First-principles data

At the HSE06 level, MgY2Ag (space group P4/mmm) shows an electronic density of states near the Fermi level (within about 0.2 eV) of 0.734 states/eV per atom and a mean magnitude of the group velocity on the Fermi surface of 4.171 10⁵ m/s.
At the r2SCAN+rVV10 level, the (10-10) surface plane of Zn<sub>6</sub>NiIrBa<sub>2</sub> (space group R-3m, No. 166) (7.6 Å thick) shows an electronic density of states near the Fermi level (within about 0.2 eV) of 0.435 states/eV per atom.